Calculated properties

C2H4 adsorbed on amorphous SiO2 with 4.1 OH per nm², coverage 0.69 per nm², intact
functional: ωB97M-V//r2SCAN+rVV10
remark: the same calculation in r2SCAN+rVV10 missed its lab check; one small patch, and a learned potential made the glass; the surface is metastable, as it has a lower form; at best metastable, as a reacted form is lower in r2SCAN+rVV10
adsorption energy (negative if bound): -0.41 eV

InMe3 adsorbed on hydroxylated monoclinic HfO2(-111), with 2.3 terminal OH and 2.3 bridging OH per nm², coverage 0.76 per nm², intact
functional: r2SCAN+rVV10
remark: not checked against measurements
adsorption energy (negative if bound): -1.47 eV

HfCp2Me2 adsorbed on amorphous Si3N4 with 4.3 NH2 and 4.3 NH per nm², adsorbed without dissociation, 0.86/nm²
functional: r2SCAN+rVV10
remark: not checked against measurements; one small patch, and a learned potential made the glass; the surface is metastable, as it has a lower form
adsorption energy (negative if bound): -0.86 eV

EtSH adsorbed on amorphous Al2O3 with 7.2 OH per nm², adsorbed without dissociation, 0.90/nm²
functional: RPBE-D3//r2SCAN+rVV10
remark: not checked against measurements; one small patch, and a learned potential made the glass; the surface is metastable, as it has a lower form
adsorption energy (negative if bound): -0.80 eV

WCp2H2 adsorbed on bare Cu(111), adsorbed without dissociation, 1.14/nm²
functional: r2SCAN+rVV10
remark: this method missed its lab check
adsorption energy (negative if bound): -1.37 eV

N2 on 1 ML H-capped Si(111) (one H atop each top Si), adsorbed without dissociation, 0.87/nm²
functional: rev-vdW-DF2//r2SCAN+rVV10
remark: not checked against measurements
adsorption energy (negative if bound): -0.07 eV

NO/Mo(321)
functional: optB88-vdW//rev-vdW-DF2
remark: the same calculation in rev-vdW-DF2 missed its lab check; some starts fell apart, so it may be short-lived
adsorption energy (negative if bound): -3.57 eV
formation energy (against NH3(g), H2O(g) and H2(g)): 0.52 eV

RuO4 adsorbed on Ru(0001) precovered with 7.9 H per nm², 1.02 nm² cell
functional: RPBE//rev-vdW-DF2
remark: the same calculation in rev-vdW-DF2 missed its lab check on clean surfaces; an adsorbed state may be short-lived; it may split as it lands
adsorption energy (negative if bound): -2.34 eV

W(CO)6 adsorbed on hydroxylated bixbyite Y2O3(111) with 3.1 × 10¹⁴ bridging OH per cm², adsorbed without dissociation, 0.52/nm²
functional: rev-vdW-DF2//r2SCAN+rVV10
remark: not checked against measurements
adsorption energy (negative if bound): -1.28 eV